First-principles data

At the r2SCAN meta-GGA level, Ta₄W [R-3m, rhombohedral] (uniaxial strain ∥ [11-20]: -3%) (remark: doubtful) shows a strain energy per atom of 8.936 meV/atom. According to DFT (PBEsol), SrLaAuSTe₂ [Cmcm, orthorhombic] (under biaxial strain of +1.6% in the (001) plane, other dimensions fixed) has a strain energy per atom of 4.890 meV/atom and a direction-averaged in-plane stress σ_ip (positive for tension) of 1.680 GPa.